{"formula": "GaZnScO4", "sg": "R3m", "case": "P on the O site (PO) (next to 3 Sc and 1 Zn), 1 in 16", "xc": "optB86b-vdW+U", "cell spin magnetic moment [μ_B]": 1, "maximum local spin moment [μ_B]": 0.321}
{"formula": "skippenite (Bi2Se2Te)", "sg": "R-3m", "case": "C substituting for Se, 1 in 14", "xc": "rVV10", "remark": "doubtful: the moment doesn't fit the electron count, so bands are partly filled on this k-mesh", "cell spin magnetic moment [μ_B]": 0.620, "maximum local spin moment [μ_B]": 0.503}